[r²SCAN] amorphous phase of InGaZnO₄ (270 K/ps quench), H atom (neighbours Ga at 1.79 Å (which has 5 O), In at 1.97 Å (5 O); nearest O at 2.45 and 2.56 Å) at an O vacancy with one H 3.7 Å away (charge 0; as H on metal; the missing O was bonded to 2 In and 1 Ga; the metals nearest to the vacant site are In at 2.0 Å, Zn at 2.2 Å, Zn at 2.6 Å, Zn at 2.7 Å and Ga at 2.9 Å) (remark: a learned potential made the glass; it may ionize in a larger cell): s-like net spin within the atom's PAW radius = 0.008 electrons